{"compound": "HoAlB4", "space_group": "Cmmm", "method": "GGA-PBEsol", "resistivity of a square wire of width 8 nm at 300 K [μΩ cm]": 17.5}